Computed values

We ran ωB97M-V//ωB97X-D3(BJ) on gaseous V(O)Et3 (name: triethyloxovanadium) and found that its carbon 2p content of the orbital vacated by vertical electron removal is 56 %, its vanadium 3d content of the orbital vacated by vertical electron removal is 24 %, its hydrogen 1s content of the orbital vacated by vertical electron removal is 12 % and its RMS radius of the orbital vacated by vertical ionization is 1.5 Å.